* monoclinic HfO2 (P21/c), C on O's site next to Si on Hf's site, in its lowest form at each charge: r2SCAN (remark: not checked against measurements) min eig(Pij), elastic dipole tensor, q = -2, EF − E_VBM = 0 (positive for expansion) -11.5 eV, intermediate principal component of the defect elastic dipole in charge state -2, Fermi energy at the valence-band maximum, positive for a defect that expands the host 7.7 eV, maximum eigenvalue of the elastic dipole tensor Pij for q = -2 and EF = E_VBM (positive = expansive) 17.9 eV
* C54-TiSi₂, nearest-neighbor P_Si–Va_Si pair, lowest-energy state along the hop path: RPBE (remark: a rival form or path lies close; not checked against measurements) minimum principal component of the elastic dipole tensor (positive = expansive) -3.4 eV, intermediate eigenvalue of the elastic dipole tensor (positive for lattice expansion) -2.2 eV, maximum eigenvalue of the elastic dipole tensor Pij (positive = expansive) -1.3 eV